Simulation summary

Task: estimate the LAK ΔSCF on r²SCAN geometries result for a Ga atom (neighbours O at 1.81, 1.83 and 1.92 Å; H at 1.65 Å; nearest metal Zn at 3.06 Å; 1.65 Å from the defect) at an O vacancy holding two H (charge +2; as one H on metal and a hydroxyl; the missing O was bonded to 1 In, 1 Ga and 2 Zn; nearest metals Ga at 1.9 Å, Zn at 2.1 Å, Zn at 2.5 Å, In at 2.6 Å and Ga at 3.5 Å) in non-crystalline InGaZnO$_{4}$ formed by cooling at 3 kelvin per picosecond (remark: not checked against measurements; a learned potential made the glass; includes a lasting rearrangement of the glass; without the cell's charged background, about 0.2 eV higher per unit of positive charge).
Answer: gallium 2p core-level binding energy minus its mean value in the film without defects -0.04 eV